Relaxed structures from a DFT study of O on N's site next to interstitial H in BN (P63/mmc); at the measured lattice

They can include metastable forms, forms that only their symmetry keeps from distorting, and reference structures, such as a clean host or a free molecule. Many lattices were held, and may come from another functional. Learned potentials proposed many of the starting structures, and made any amorphous part.

A supercell with the defect (84 B, 1 H, 83 N and 1 O atoms, charge +1, net moment 1 μB), relaxed in r2SCAN:
169
Lattice="-8.764 6.5056 -6.661 -8.764 6.5056 6.661 8.764 6.5056 -6.661" pbc="T T T"
B -1.291 12.331 -11.883
O 0.039 11.563 -11.57
N -1.244 13.763 -11.617
B -6.262 9.393 -8.331
B -3.759 9.39 -8.321
B -1.255 9.39 -8.322
B 1.252 9.39 -8.323
B 3.756 9.392 -8.332
N -5.01 10.114 -8.321
N -2.506 10.113 -8.325
N -0.001 10.114 -8.335
N 2.503 10.114 -8.327
B -5.01 11.56 -8.32
B -2.506 11.559 -8.324
B -0.003 11.56 -8.322
N -6.261 12.283 -8.319
N -3.758 12.282 -8.322
N -1.253 12.282 -8.328
B -6.26 13.727 -8.322
B -3.757 13.727 -8.32
B -1.254 13.728 -8.324
N -5.009 14.451 -8.321
N -2.505 14.451 -8.323
B -5.006 15.895 -8.325
N -6.26 16.62 -8.336
N -6.259 5.073 -4.959
N -3.753 5.077 -4.995
N -1.249 5.079 -5.004
N 1.255 5.079 -4.995
N 3.758 5.078 -4.966
N 6.257 5.069 -4.955
B -4.993 5.804 -4.984
B -2.497 5.802 -5.002
B 0.003 5.802 -5.002
B 2.504 5.803 -4.984
B 5 5.802 -4.964
N -7.517 7.23 -4.975
N -5.006 7.243 -4.994
N -2.501 7.246 -5.004
N 0.004 7.247 -5.003
N 2.509 7.248 -4.994
N 5.015 7.246 -4.983
B -8.762 7.98 -4.962
B -6.251 7.967 -4.99
B -3.748 7.97 -5.004
B -1.247 7.97 -5.008
B 1.255 7.971 -5.003
B 3.756 7.973 -4.991
B 6.257 7.979 -4.964
N -8.758 9.414 -4.962
N -6.258 9.408 -4.995
N -3.753 9.413 -5.011
N -1.248 9.415 -5.015
N 1.256 9.416 -5.009
N 3.761 9.416 -4.994
B -10.013 10.141 -4.968
B -7.505 10.138 -4.981
B -5.003 10.135 -5.006
B -2.499 10.138 -5.017
B 0.004 10.139 -5.016
B 2.507 10.14 -5.005
N -10.01 11.584 -4.983
N -7.507 11.582 -4.99
N -5.005 11.58 -5.008
N -2.501 11.583 -5.018
N 0.004 11.584 -5.016
B -8.758 12.303 -4.987
B -6.254 12.303 -5
B -3.752 12.305 -5.015
B -1.248 12.307 -5.021
N -8.758 13.753 -4.986
N -6.256 13.751 -4.996
N -3.753 13.751 -5.012
N -1.248 13.753 -5.016
B -10.008 14.471 -4.983
B -7.505 14.463 -4.98
B -5.001 14.471 -5
B -2.5 14.475 -5.014
N -10.003 15.936 -4.973
N -7.505 15.924 -4.958
N -5.004 15.919 -4.99
B -6.244 16.636 -4.967
B -7.467 5.811 -4.943
B -8.749 16.602 -4.942
B -2.52 11.552 -1.761
B 0.012 11.553 -1.758
N -1.254 12.284 -1.775
B -1.254 13.746 -1.763
B -2.506 2.891 -1.694
B -0.001 2.892 -1.694
N -3.757 3.61 -1.673
N -1.253 3.611 -1.682
N 1.25 3.61 -1.671
B -6.26 5.054 -1.661
B -3.757 5.056 -1.663
B -1.253 5.057 -1.668
B 1.251 5.056 -1.663
N -7.514 5.777 -1.674
N -5.01 5.778 -1.662
N -2.506 5.779 -1.663
N -0.002 5.779 -1.662
B -7.514 7.224 -1.662
B -5.011 7.223 -1.663
B -2.507 7.223 -1.67
B -0.001 7.223 -1.669
N -8.766 7.945 -1.665
N -6.262 7.946 -1.664
N -3.758 7.946 -1.671
N -1.254 7.948 -1.676
N 1.251 7.946 -1.667
B -11.269 9.391 -1.658
B -8.766 9.392 -1.658
B -6.264 9.391 -1.665
B -3.762 9.389 -1.692
B -1.254 9.389 -1.71
B 1.255 9.388 -1.689
N -12.521 10.114 -1.658
N -10.017 10.114 -1.658
N -7.514 10.114 -1.66
N -5.01 10.114 -1.68
N -2.507 10.115 -1.722
N 0 10.115 -1.713
B -15.02 11.558 -1.688
B -12.52 11.559 -1.66
B -10.017 11.559 -1.656
B -7.515 11.56 -1.66
B -5.014 11.558 -1.691
N -13.773 12.282 -1.666
N -11.27 12.282 -1.657
N -8.766 12.283 -1.658
N -6.262 12.283 -1.67
N -3.758 12.282 -1.725
B -13.773 13.728 -1.668
B -11.27 13.727 -1.658
B -8.766 13.727 -1.658
B -6.262 13.727 -1.67
B -3.759 13.73 -1.715
N -15.027 14.451 -1.677
N -12.522 14.451 -1.66
N -10.018 14.451 -1.661
N -7.513 14.451 -1.663
N -5.008 14.451 -1.681
N -2.505 14.453 -1.727
H -1.237 12.296 0.117
B -7.507 5.802 1.648
B -8.759 7.971 1.648
N -2.5 2.913 1.697
B -3.754 3.637 1.679
N -6.255 5.079 1.654
N -3.75 5.081 1.67
B -5.004 5.802 1.662
B -2.498 5.802 1.673
N -7.507 7.248 1.65
N -5.002 7.247 1.666
N -2.495 7.251 1.674
B -6.256 7.97 1.661
B -3.753 7.967 1.68
N -11.265 9.415 1.653
N -8.76 9.416 1.654
N -6.255 9.416 1.67
N -3.751 9.414 1.698
B -12.512 10.138 1.663
B -10.011 10.139 1.653
B -7.509 10.14 1.663
B -5.008 10.138 1.689
B -2.511 10.134 1.7
N -7.513 5.776 4.948
B -7.512 7.225 4.95
N -8.766 7.948 4.937

A supercell with the defect (48 B, 1 H, 47 N and 1 O atoms, charge +1, net moment 1 μB), relaxed in r2SCAN:
97
Lattice="7.512 0 6.661 -7.512 0 6.661 0 -8.6741 -6.661" pbc="T T T"
N -1.243 -7.948 -4.99
N 1.262 -7.95 -4.984
B 0.011 -7.226 -4.992
N -1.26 -5.054 -1.753
B -3.768 -7.949 -1.682
B -1.26 -7.948 -1.699
B 1.249 -7.949 -1.683
B 3.75 -7.946 -1.668
N -2.513 -7.223 -1.71
N -0.006 -7.223 -1.702
N 2.498 -7.223 -1.672
B -2.527 -5.786 -1.744
B 0.006 -5.786 -1.743
B 2.501 -5.779 -1.683
N 1.245 -5.055 -1.703
N -0.008 -2.884 -1.713
H -1.238 -5.062 0.109
B -1.285 -5.033 1.438
N -3.747 -7.953 1.694
N -1.235 -7.933 1.679
N 1.263 -7.943 1.697
N 3.765 -7.947 1.676
B 0.02 -7.265 1.71
B -5.001 -7.227 1.687
B -2.505 -7.23 1.694
B 2.524 -7.23 1.69
B 5.021 -7.225 1.667
N -5.001 -5.781 1.69
N -2.503 -5.79 1.702
O 0.043 -5.799 1.742
N 2.51 -5.783 1.693
N 5.016 -5.779 1.661
B -6.252 -5.057 1.671
B -3.757 -5.057 1.693
B 3.776 -5.052 1.669
B 1.302 -5.045 1.71
N -3.745 -3.613 1.675
N -1.239 -3.601 1.704
N 1.252 -3.626 1.682
N 3.765 -3.612 1.662
B -2.5 -2.88 1.696
B 0.008 -2.878 1.696
B 2.518 -2.89 1.67
N -2.496 -1.44 1.696
N 0.01 -1.443 1.695
N 2.512 -1.449 1.673
B -1.243 -0.717 1.688
B 1.264 -0.719 1.683
N 3.748 -5.055 4.945
B 6.251 -3.591 4.915
N 5.001 -2.884 4.945
B -1.261 -7.945 4.994
B 1.243 -7.946 4.995
N -2.511 -7.222 4.995
N -0.008 -7.222 4.987
N 2.496 -7.223 4.984
B -2.511 -5.776 4.997
B -0.01 -5.776 4.999
B 2.493 -5.779 4.975
N -3.763 -5.054 4.994
N -1.259 -5.053 4.998
N 1.244 -5.054 4.981
B -6.267 -3.607 4.96
B -3.764 -3.608 4.994
B -1.261 -3.608 4.998
B 1.243 -3.607 4.99
B 3.747 -3.607 4.956
N -5.017 -2.886 4.989
N -2.512 -2.885 4.998
N -0.007 -2.885 4.995
N 2.498 -2.886 4.983
B -5.017 -1.44 4.994
B -2.513 -1.44 4.994
B -0.007 -1.44 4.993
B 2.497 -1.44 4.99
B 4.999 -1.436 4.974
N -3.765 -0.717 4.995
N -1.259 -0.716 4.99
N 1.246 -0.717 4.993
N 3.749 -0.717 4.99
N 0.008 -5.78 8.326
B -1.24 -5.056 8.315
N -1.242 -3.61 8.315
N 1.261 -3.611 8.324
B -2.49 -2.886 8.317
B 0.011 -2.89 8.319
B 2.512 -2.889 8.33
N -2.491 -1.439 8.324
N 0.01 -1.44 8.325
N 2.513 -1.442 8.335
B -3.746 -0.724 8.337
B -1.239 -0.722 8.327
B 1.263 -0.729 8.338
B 3.765 -0.72 8.343
B -0.008 -1.436 11.637
N -1.26 -0.716 11.643
N 1.244 -0.716 11.653

A supercell with the defect (48 B, 1 H, 47 N and 1 O atoms, charge +1, net moment 1 μB), relaxed in HSE06:
97
Lattice="7.512 0 6.661 -7.512 0 6.661 0 -8.6741 -6.661" pbc="T T T"
N -1.243 -7.948 -4.988
N 1.262 -7.95 -4.985
B 0.011 -7.226 -4.99
B -3.768 -7.949 -1.681
B -1.261 -7.949 -1.692
B 1.249 -7.949 -1.681
B 3.75 -7.946 -1.67
N -2.513 -7.224 -1.7
N -0.006 -7.223 -1.692
N 2.498 -7.223 -1.672
B -2.529 -5.787 -1.721
B 0.008 -5.786 -1.722
B 2.501 -5.779 -1.681
N -1.26 -5.054 -1.705
N 1.245 -5.056 -1.693
N -0.008 -2.884 -1.701
H -1.244 -5.059 0.083
B -1.281 -5.035 1.44
N -3.747 -7.952 1.687
N -1.234 -7.933 1.673
N 1.263 -7.942 1.693
N 3.765 -7.947 1.677
B 0.02 -7.264 1.7
B -5 -7.227 1.683
B -2.505 -7.23 1.684
B 2.524 -7.23 1.688
B 5.021 -7.225 1.67
N -5 -5.781 1.686
N -2.501 -5.79 1.686
O 0.041 -5.798 1.722
N 2.51 -5.782 1.69
N 5.016 -5.779 1.666
B -6.252 -5.057 1.672
B -3.755 -5.057 1.685
B 3.775 -5.052 1.671
B 1.301 -5.045 1.701
N -3.745 -3.613 1.67
N -1.238 -3.602 1.688
N 1.253 -3.626 1.676
N 3.765 -3.611 1.665
B -2.499 -2.881 1.687
B 0.007 -2.878 1.687
B 2.518 -2.89 1.669
N -2.496 -1.441 1.691
N 0.01 -1.443 1.69
N 2.513 -1.449 1.672
B -1.243 -0.718 1.685
B 1.264 -0.719 1.68
B 6.251 -3.589 4.938
B -1.261 -7.945 4.991
B 1.243 -7.946 4.992
N -2.511 -7.222 4.992
N -0.008 -7.222 4.984
N 2.496 -7.223 4.983
B -2.511 -5.777 4.994
B -0.011 -5.776 4.996
B 2.492 -5.779 4.977
N -3.763 -5.054 4.992
N -1.259 -5.053 4.995
N 1.243 -5.054 4.978
N 3.747 -5.055 4.956
B -6.267 -3.607 4.968
B -3.764 -3.608 4.992
B -1.261 -3.608 4.995
B 1.243 -3.607 4.989
B 3.746 -3.607 4.964
N -5.017 -2.886 4.989
N -2.512 -2.885 4.995
N -0.007 -2.885 4.992
N 2.498 -2.886 4.983
N 5.001 -2.884 4.956
B -5.017 -1.44 4.991
B -2.513 -1.441 4.992
B -0.008 -1.44 4.991
B 2.497 -1.44 4.988
B 4.999 -1.435 4.976
N -3.765 -0.718 4.992
N -1.259 -0.716 4.99
N 1.246 -0.718 4.991
N 3.749 -0.716 4.988
N 0.009 -5.78 8.329
B -1.24 -5.056 8.32
N -1.242 -3.61 8.321
N 1.262 -3.611 8.327
B -2.49 -2.886 8.321
B 0.011 -2.89 8.322
B 2.512 -2.889 8.329
N -2.491 -1.439 8.324
N 0.011 -1.44 8.326
N 2.513 -1.442 8.334
B -3.746 -0.724 8.335
B -1.238 -0.722 8.326
B 1.263 -0.729 8.337
B 3.765 -0.72 8.342
B -0.008 -1.435 11.639
N -1.26 -0.716 11.643
N 1.244 -0.716 11.651

A supercell with the defect (48 B, 1 H, 47 N and 1 O atoms, charge +1, net moment 1 μB), relaxed in PBEsol:
97
Lattice="7.512 0 6.661 -7.512 0 6.661 0 -8.6741 -6.661" pbc="T T T"
N -1.242 -7.948 -4.985
N 1.262 -7.949 -4.978
B 0.012 -7.225 -4.987
B -2.528 -5.786 -1.751
N -1.261 -5.054 -1.755
B -3.769 -7.949 -1.687
B -1.261 -7.949 -1.704
B 1.247 -7.949 -1.687
B 3.748 -7.946 -1.67
N -2.514 -7.224 -1.717
N -0.007 -7.224 -1.708
N 2.497 -7.223 -1.675
B 0.005 -5.786 -1.748
B 2.499 -5.779 -1.686
N 1.244 -5.056 -1.71
N -0.009 -2.885 -1.72
H -1.233 -5.063 0.097
B -1.276 -5.038 1.426
N -3.747 -7.952 1.698
N -1.234 -7.933 1.681
N 1.264 -7.942 1.705
N 3.766 -7.947 1.683
B 0.02 -7.261 1.714
B -5 -7.226 1.692
B -2.505 -7.229 1.695
B 2.525 -7.23 1.697
B 5.022 -7.224 1.673
N -5 -5.781 1.695
N -2.5 -5.789 1.696
O 0.041 -5.797 1.742
N 2.51 -5.782 1.699
N 5.017 -5.779 1.664
B -6.25 -5.056 1.676
B -3.753 -5.058 1.694
B 3.775 -5.052 1.673
B 1.299 -5.046 1.713
N -3.744 -3.613 1.677
N -1.237 -3.602 1.697
N 1.253 -3.625 1.684
N 3.765 -3.611 1.665
B -2.497 -2.882 1.697
B 0.008 -2.877 1.698
B 2.518 -2.89 1.673
N -2.494 -1.44 1.702
N 0.011 -1.442 1.7
N 2.513 -1.449 1.677
B -1.242 -0.717 1.693
B 1.265 -0.718 1.688
N 3.746 -5.056 4.936
B 3.746 -3.608 4.948
B 6.25 -3.592 4.907
N 5 -2.885 4.936
B -1.262 -7.945 4.993
B 1.242 -7.946 4.993
N -2.512 -7.223 4.995
N -0.009 -7.222 4.988
N 2.495 -7.223 4.981
B -2.513 -5.777 4.999
B -0.012 -5.776 5.001
B 2.491 -5.779 4.97
N -3.764 -5.054 4.994
N -1.26 -5.054 5.003
N 1.243 -5.054 4.98
B -6.268 -3.607 4.955
B -3.765 -3.609 4.994
B -1.262 -3.608 5.001
B 1.242 -3.608 4.989
N -5.018 -2.887 4.987
N -2.513 -2.885 5
N -0.008 -2.885 4.996
N 2.497 -2.887 4.979
B -5.018 -1.44 4.992
B -2.514 -1.441 4.994
B -0.009 -1.44 4.992
B 2.496 -1.44 4.987
B 4.998 -1.437 4.967
N -3.766 -0.718 4.993
N -1.26 -0.716 4.988
N 1.245 -0.718 4.991
N 3.748 -0.717 4.986
N 0.009 -5.779 8.33
B -1.24 -5.055 8.319
N -1.242 -3.61 8.317
N 1.263 -3.61 8.328
B -2.489 -2.885 8.319
B 0.012 -2.889 8.321
B 2.514 -2.889 8.334
N -2.49 -1.438 8.325
N 0.011 -1.439 8.327
N 2.514 -1.442 8.34
B -3.746 -0.724 8.341
B -1.238 -0.72 8.329
B 1.264 -0.727 8.343
B 3.767 -0.72 8.35
B -0.01 -1.436 11.632
N -1.261 -0.717 11.639
N 1.243 -0.717 11.651

A supercell with the defect (48 B, 1 H, 47 N and 1 O atoms, charge +1, net moment 1 μB), relaxed in RPBE:
97
Lattice="7.512 0 6.661 -7.512 0 6.661 0 -8.6741 -6.661" pbc="T T T"
N 1.262 -7.95 -4.986
N -1.243 -7.949 -4.996
B 0.011 -7.226 -4.998
B -2.526 -5.784 -1.759
B 0.005 -5.784 -1.754
N -1.26 -5.053 -1.784
B -3.767 -7.948 -1.679
B -1.261 -7.947 -1.701
B 1.248 -7.948 -1.678
B 3.749 -7.945 -1.66
N -2.513 -7.222 -1.715
N -0.006 -7.222 -1.705
N 2.497 -7.222 -1.665
B 2.5 -5.778 -1.68
N 1.245 -5.054 -1.708
N -0.008 -2.884 -1.719
H -1.232 -5.063 0.124
B -1.281 -5.036 1.42
N 5.016 -5.78 1.649
N -3.747 -7.954 1.697
N -1.235 -7.934 1.682
N 1.264 -7.944 1.702
N 3.765 -7.948 1.674
B 0.02 -7.264 1.717
B -5.001 -7.227 1.687
B -2.506 -7.231 1.698
B 2.525 -7.231 1.691
B 5.021 -7.226 1.66
N -5.001 -5.782 1.69
N -2.503 -5.791 1.708
N 2.511 -5.784 1.693
B -6.252 -5.058 1.666
B -3.756 -5.059 1.695
B 3.775 -5.053 1.662
B 1.3 -5.047 1.714
N -3.744 -3.614 1.676
N -1.239 -3.602 1.709
N 1.252 -3.626 1.682
N 3.765 -3.612 1.654
B -2.498 -2.881 1.699
B 0.007 -2.878 1.7
B 2.517 -2.891 1.666
N 2.512 -1.45 1.672
N -2.496 -1.441 1.699
N 0.01 -1.443 1.698
B -1.243 -0.718 1.688
B 1.264 -0.719 1.682
O 0.042 -5.799 1.757
N 3.747 -5.054 4.937
B 6.251 -3.592 4.9
N 5.001 -2.884 4.936
B -1.262 -7.944 5.001
B 1.243 -7.945 5.003
N -2.511 -7.221 5.001
N -0.008 -7.221 4.995
N 2.496 -7.222 4.991
B -2.512 -5.776 5.002
B -0.011 -5.775 5.005
B 2.493 -5.778 4.977
N -3.764 -5.053 4.999
N -1.26 -5.053 5.003
N 1.244 -5.053 4.986
B -6.267 -3.606 4.957
B -3.764 -3.608 4.999
B -1.261 -3.607 5.003
B 1.243 -3.607 4.995
B 3.747 -3.607 4.951
N -5.017 -2.885 4.993
N -2.512 -2.884 5.004
N -0.007 -2.884 5.001
N 2.498 -2.886 4.986
B -5.017 -1.439 5
B -2.513 -1.44 5
B -0.008 -1.439 4.999
B 2.497 -1.439 4.996
B 4.999 -1.436 4.975
N -3.765 -0.716 5.002
N -1.259 -0.715 4.994
N 1.246 -0.717 5.001
N 3.749 -0.716 4.997
N 0.009 -5.781 8.316
B -1.24 -5.057 8.304
N -1.242 -3.611 8.304
N 1.262 -3.612 8.318
B -2.49 -2.887 8.309
B 0.011 -2.89 8.311
B 2.512 -2.89 8.328
N -2.491 -1.439 8.319
N 0.01 -1.44 8.321
N 2.513 -1.443 8.334
B -3.747 -0.725 8.336
B -1.238 -0.722 8.324
B 1.263 -0.729 8.338
B 3.766 -0.721 8.344
B -0.009 -1.436 11.639
N -1.26 -0.716 11.648
N 1.244 -0.716 11.661
